Computed values

1. Zr2PbBaO6 (P4/mmm, tetragonal): HSE06@PBE calculated direct band gap 4.964 eV
2. Ga2NbSc (P4/mmm, tetragonal): PET-OMat-S (machine-learned potential) GH 59.04 GPa, aggregate Young's modulus Y (VRH) 152.3 GPa, Poisson's ratio (Hill) 0.290, longitudinal wave velocity of the polycrystalline aggregate 5.516 km s⁻¹, isotropic aggregate VS 3.001 km s⁻¹, Debye temperature derived from elastic moduli 383.4 K
3. MgZnAsCl (P3m1): DFT (PBEsol) calculated bandgap energy 0.00 eV
4. GaScYN3 (Imm2, orthorhombic): DFT (PBE) electron band mass 0.37 m_e
5. zincblende CdSe: HSE06@PBE calculated direct band gap 1.252 eV [measured: band gap 1.7 eV (sphalerite, 300 K, direct)]
6. HfTiO4 (P-4m2): HSE03 calculated direct band gap 3.687 eV
7. TiPb2SiO6 (P4/mmm, tetragonal): SevenNet-l3i5 (machine-learned potential) bulk elastic modulus 196 GPa
8. Al2NP (R3m, rhombohedral): PET-OMat-S+D3(BJ) (machine-learned potential) lowest zone-center optical phonon frequency (negative if imaginary) 160.3 1/cm